Simulation summary

## BaGa4Sn (P3m1)
WC results
remark: doubtful: it includes the strain energy of another functional's geometry
ΔE_mix vs. P6/mmm BaSn5 and P6/mmm BaGa5: 22.41 meV per atom

## NaLiSn4As4 (P-1), antimony-on-tin substitution (site 1 of 2), 1/12 substitution
r2SCAN results
lattice parameter along the a axis: 4.006 Å
b: 6.958 Å
lattice constant c: 9.275 Å
⟨dNN⟩ (dopant site, 3-fold coordination): 2.671 Å
change in average atomic volume: 0.083 %

## B12AsP (R3m), neutral vacant boron site (site 3 of 4), 56-atom supercell, referenced to the pure elements
r²SCAN+D3(BJ) results
remark: doubtful: it includes the strain energy of another functional's geometry
E_form: 5.20 eV

## Si2GeSn (R3m), (11-20) surface, 8.2 Å film, hydrogen-capped
HSE06 results
computed minimum direct band gap: 1.759 eV

## MoSeTe (P63mc)
PBE+D3(BJ) results
CBM effective mass: 0.49 m₀

## cubic CoGe, arsenic-on-germanium substitution, 1/16 substitution
PBE results
computed HOMO-LUMO gap: 0.000 eV

## GeCr2SiSe6 (R3)
r2SCAN results
maximum local spin moment: 3.208 μB

## Sc3AlIn2N6 (P31m), neutral N interstitial, 36-atom cell, from the pure elements
PBEsol results
E_form: 3.06 eV

## CuSnO2 (P4mm)
PBE+D3(BJ) results
cell volume per atom: 15.6 Å3/atom

## ScGaO3 (R32)
MACE-MPA-0 (machine-learned potential) results
elastic modulus C44: 68.36 GPa
maximum zone-centre vibrational frequency of the computational cell: 628.0 1/cm
polycrystalline Poisson's ratio ν (Hill average): 0.311
longitudinal wave speed cL in a polycrystal: 7.536 km/s
polycrystalline transverse sound velocity: 3.943 km/s
θD^el: 590.6 K

## ZrPtS2Se2 (Pm), atomically thin sheet, 1L
LDA results
remark: doubtful
ionization potential: 5.85 eV

## NbSnS2Se2 (Pm), atomically thin sheet, 1L
PBE+D3(BJ) results
work function: 5.37 eV